PBEsol gives MoCdInF6 in P312 (remark: without LO-TO splitting) a highest zone-center phonon frequency of 466 cm⁻¹. r2SCAN predicts that In₃Zn₃Co₃Zr₂Hf in Imm2, orthorhombic (+0.5% biaxial strain in the (001) plane) (remark: without LO-TO splitting) has a highest zone-center phonon frequency of 232 cm⁻¹.